Computed values

[r²SCAN] Si-III, As at a substitutional site, 1-in-64 replacement: unit-cell parameter a = 6.651 Å, doped-site bond distance d_avg, averaged over the 4 nearest neighbours = 2.448 Å, ΔV_atom/V_atom = 0.162 %
[HSE] orthorhombic HgZn2S3(010) surface (space group Cmc2_1), 10.2 Å thick layer: E_vac − E_VBM = 6.21 eV
[r²SCAN] MnAl2Ga (space group P42/mnm): total magnetic moment per atom = 0.25 μ_B/atom
[PBEsol+U] ilmenite ZnSnO3, substitutional Fe impurity at the Zn site, 1-in-8 replacement: net spin magnetisation per cell = 4.001 μ_B, maximum site-projected spin moment = 3.758 μ_B
[MACE-MPA-0 (machine-learned potential)] hexagonal Y4SnC2Bi (space group P-6m2): compression modulus = 74 GPa
[HSE] argutite (GeO2), substitutional Se impurity at the Ge site, doped with 12.5% selenium: unit-cell parameter a = 4.449 Å, lattice parameter c = 2.898 Å, doped-site bond distance d_avg, averaged over the 6 nearest neighbours = 1.986 Å, ΔV_atom/V_atom = 3.128 %
[GGA-PBEsol] tetragonal Mn3Co5Ni2 (space group P4mm), substitutional Fe impurity at the Co site (site 1 of 5), doped with 20% iron (remark: not the ground state; doubtful): D(E) averaged from about 0.4 eV below to about 0.4 eV above EF = 1.348 states/eV per atom, spin polarization near the Fermi level = -1.66 %, net spin magnetisation per cell = 8.097 μ_B, maximum site-projected spin moment = 2.404 μ_B
[HSE06+D3(BJ)] Zr2TiS4Se2 (space group Cm), neutral Se-on-S antisite (site 3 of 4), 36-atom cell: theoretical maximum bandgap in the neighbourhood of the Fermi energy = 0.993 eV, theoretical occupied-unoccupied gap = 0.993 eV